crystal	theory	remark	thermochemical threshold energy at 0 K [eV]
gas-phase dissociative ionization e⁻ + GeMe3Br → GeMe3 + Br⁺ + 2 e⁻	PBE0-D3(BJ)//ωB97X-D3(BJ)	not checked against measurements	15.62